{"formula": "BaAuAl2", "sg": "R-3m", "xc": "DFT-r2SCAN", "plasma energy [eV]": 4.15, "Fermi velocity v_F (rms) [×10⁵ m/s]": 6.42, "electrical resistivity times electron MFP [×10⁻¹⁶ Ω m²]": 20.2, "lowest free-carrier plasma energy [eV]": 2.80, "ħω_p (max) [eV]": 4.67, "ρλ product along the best axis [×10⁻¹⁶ Ω m²]": 16.6}
{"formula": "BaSr2Zn2", "sg": "C2/m", "xc": "DFT-r2SCAN", "plasma energy [eV]": 2.86, "Fermi velocity v_F (rms) [×10⁵ m/s]": 3.61, "electrical resistivity times electron MFP [×10⁻¹⁶ Ω m²]": 24.5, "lowest free-carrier plasma energy [eV]": 2.08, "ħω_p (max) [eV]": 3.54, "ρλ product along the best axis [×10⁻¹⁶ Ω m²]": 18.3}
{"formula": "Y2RhSi2", "sg": "P4/mbm", "xc": "DFT-r2SCAN", "plasma energy [eV]": 3.13, "Fermi velocity v_F (rms) [×10⁵ m/s]": 3.90, "electrical resistivity times electron MFP [×10⁻¹⁶ Ω m²]": 20.2, "lowest free-carrier plasma energy [eV]": 3.11, "ħω_p (max) [eV]": 3.13, "ρλ product along the best axis [×10⁻¹⁶ Ω m²]": 19.4}
{"formula": "Sc2MgPd4In", "sg": "P4/mmm", "xc": "DFT-r2SCAN", "plasma energy [eV]": 5.54, "Fermi velocity v_F (rms) [×10⁵ m/s]": 6.16, "electrical resistivity times electron MFP [×10⁻¹⁶ Ω m²]": 10.4, "lowest free-carrier plasma energy [eV]": 5.41, "ħω_p (max) [eV]": 5.60, "ρλ product along the best axis [×10⁻¹⁶ Ω m²]": 10.4}
{"formula": "Ru3AlGe2", "sg": "P4/mmm", "xc": "DFT-r2SCAN", "plasma energy [eV]": 6.26, "Fermi velocity v_F (rms) [×10⁵ m/s]": 9.18, "electrical resistivity times electron MFP [×10⁻¹⁶ Ω m²]": 11.9, "lowest free-carrier plasma energy [eV]": 5.56, "ħω_p (max) [eV]": 6.58, "ρλ product along the best axis [×10⁻¹⁶ Ω m²]": 10.8}
{"formula": "LaIrPtAl5", "sg": "Imm2", "xc": "DFT-r2SCAN", "plasma energy [eV]": 4.74, "Fermi velocity v_F (rms) [×10⁵ m/s]": 7.14, "electrical resistivity times electron MFP [×10⁻¹⁶ Ω m²]": 16.8, "lowest free-carrier plasma energy [eV]": 3.92, "ħω_p (max) [eV]": 5.28, "ρλ product along the best axis [×10⁻¹⁶ Ω m²]": 13.3}
{"formula": "Ca2PtAl", "sg": "R3m", "xc": "r²SCAN+rVV10", "plasma energy [eV]": 4.30, "Fermi velocity v_F (rms) [×10⁵ m/s]": 5.54, "electrical resistivity times electron MFP [×10⁻¹⁶ Ω m²]": 16.2, "lowest free-carrier plasma energy [eV]": 4.05, "ħω_p (max) [eV]": 4.42, "ρλ product along the best axis [×10⁻¹⁶ Ω m²]": 15.3}
{"formula": "Sc2IrPt3Si4", "sg": "P-4m2", "xc": "DFT-r2SCAN", "plasma energy [eV]": 4.37, "Fermi velocity v_F (rms) [×10⁵ m/s]": 5.66, "electrical resistivity times electron MFP [×10⁻¹⁶ Ω m²]": 15.1, "lowest free-carrier plasma energy [eV]": 4.27, "ħω_p (max) [eV]": 4.57, "ρλ product along the best axis [×10⁻¹⁶ Ω m²]": 14.7}
{"formula": "Mg3AgZn8", "sg": "R3m", "xc": "DFT-r2SCAN", "plasma energy [eV]": 5.91, "Fermi velocity v_F (rms) [×10⁵ m/s]": 9.72, "electrical resistivity times electron MFP [×10⁻¹⁶ Ω m²]": 14.5, "lowest free-carrier plasma energy [eV]": 5.86, "ħω_p (max) [eV]": 6.01, "ρλ product along the best axis [×10⁻¹⁶ Ω m²]": 14.1}
{"formula": "Zr5AgPb3", "sg": "P6_3/mcm", "xc": "DFT-r2SCAN", "plasma energy [eV]": 2.55, "Fermi velocity v_F (rms) [×10⁵ m/s]": 2.56, "electrical resistivity times electron MFP [×10⁻¹⁶ Ω m²]": 21.6, "lowest free-carrier plasma energy [eV]": 1.68, "ħω_p (max) [eV]": 3.72, "ρλ product along the best axis [×10⁻¹⁶ Ω m²]": 10.9}
{"formula": "Mo2C", "sg": "P-31m", "xc": "DFT-r2SCAN", "plasma energy [eV]": 4.60, "Fermi velocity v_F (rms) [×10⁵ m/s]": 3.97, "electrical resistivity times electron MFP [×10⁻¹⁶ Ω m²]": 9.88, "lowest free-carrier plasma energy [eV]": 4.47, "ħω_p (max) [eV]": 4.67, "ρλ product along the best axis [×10⁻¹⁶ Ω m²]": 9.80}
{"formula": "ScNi2Zn", "sg": "I4/mmm", "xc": "DFT-r2SCAN", "plasma energy [eV]": 6.14, "Fermi velocity v_F (rms) [×10⁵ m/s]": 5.37, "electrical resistivity times electron MFP [×10⁻¹⁶ Ω m²]": 7.24, "lowest free-carrier plasma energy [eV]": 6.12, "ħω_p (max) [eV]": 6.20, "ρλ product along the best axis [×10⁻¹⁶ Ω m²]": 7.22}